Calculated properties

Within r²SCAN+U, MnFe$_{2}$O$_{4}$ (Mn ferrite) (space group R-3, no. 148) is found to have a shear modulus of 22 GPa and a Young's modulus of 62 GPa.
The (001) face of Mn$_{11}$As$_{4}$Te$_{5}$ (space group Cmme, no. 67) was studied in r²SCAN+rVV10 (remark: may be polar), where its surface energy equals 0.62 J/m².
Within r²SCAN, Cu$_{2}$ZrGeO$_{6}$ (space group Ibca, no. 73) is found to have a largest atomic moment of 0.67 μB, a magnetisation of 0.00 T and a lead of parallel spins over the best other order of -9 meV per magnetic atom.
Ra$_{2}$SiO$_{4}$ (space group C2/c, no. 15) was studied in HSE, where its computed band gap equals 4.91 eV.